We ran r2SCAN+rVV10 on I-42d CuGaTe2(110) on Immm CsS(011) and found that its work of separation is 0.353 J/m², its shortest distance across is 2.48 Å and its interface dipole is 1.90 eV.

When MnGe2 (No. 140) is calculated with DFT-r2SCAN, the density is 7.29 g/cm³, the cohesive energy is 3.59 eV/atom and the states at Fermi level is 0.458 per eV per atom.

When the interface of SrZr0.25Ge0.75O3 with Sr0.5Pb0.5TiO3 on Sr0.5Pb0.5TiO3(001) is calculated with a dielectric-dependent hybrid+SOC, the hole barrier from the first layer into the second is -1.05 eV, the calculated first layer's gap is 4.64 eV and the calculated second layer's gap is 2.56 eV.

When Ag (110) deposited on Ca3AsN (100) is calculated with r2SCAN+rVV10 with HSE06 band edges (remark: this method failed a lab check: a barrier's change between two metals on one substrate), the electron barrier is 1.19 eV and the hole barrier is 0.440 eV.

We ran r2SCAN+rVV10 on PtSi (011) on top of hexagonal CdSe (10-10) and found that its shortest distance across is 2.34 Å and its interface dipole is 0.205 eV.

We ran DFT-r2SCAN on BaMg3Ge2 (No. 12) (remark: the crystal is unstable) and found that its energy given off on taking up solid Al is 0.47 eV per Al atom.

When W5Si3 (110) on top of Si (111) is calculated with r2SCAN+rVV10 (remark: this method failed a lab check: work of separation), the work of separation is 3.44 J/m².

When SrAg5 (10-10) on top of Mg2V2O7 (001) is calculated with r2SCAN+rVV10 (remark: this method failed a lab check: work of separation), the work of separation is 1.03 J/m².

We ran r2SCAN+rVV10 on P21/m ZrTe3(001) on Fm-3m CoSi2(111) and found that its work of separation is 0.672 J/m², its shortest distance across is 2.66 Å and its contact potential is -0.433 eV.

We ran r2SCAN+rVV10 on PrBr3 (10-10) on top of GaAs (111)A, coincidence cell 2 and found that its shortest distance across is 2.37 Å.

When Hf (0001) deposited on SrSb2O6 (11-20) is calculated with r2SCAN+rVV10 with HSE06 band edges (remark: this method failed a lab check: a barrier's change between two metals on one substrate), the electron barrier is 0.462 eV and the hole barrier is 4.39 eV.

We ran r2SCAN+rVV10 on Ta2C (0001) on top of Li2AgSb (110) and found that its shortest distance across is 2.79 Å and its interface dipole is 1.41 eV.